Simulation summary

We ran r2SCAN on HSE06 geometries on nickel substituting for silicon in 4H-SiC (4H polytype, charge -1, spin 3/2, on the hexagonal site of Si, about C3v symmetry, nucleus: C with 4 Si at 1.88 to 1.89 Å, 4.75 Å from the atom with the most spin, mean of 3 alike) (remark: in a test radical the isotropic part was over 25% off the all-electron value) and found that its A_iso(¹³C) is 4.14 MHz and its anisotropic ¹³C HFC A_aniso (A∥ = A_iso + 2A_aniso) is 0.80 MHz.
When substitutional chlorine in C [Fd-3m, #227] (charge 0, spin 3/2, about C2v symmetry, nucleus: C with 4 C at 1.51 to 1.58 Å, 3.2 Å from the atom with the most spin, mean of 4 alike) is calculated with hybrid DFT (HSE06) (remark: the ground state is unsure), the A_iso(¹³C) is 8.01 MHz, the anisotropic ¹³C HFC A_aniso (A∥ = A_iso + 2A_aniso) is 0.47 MHz, the Voronoi spin population of the atom is 0.012 electrons, the atomic s spin population ρ_s (PAW sphere) is 0.003 electrons and the l = 1 component of the spin population in the atom's PAW sphere is -0.005 electrons.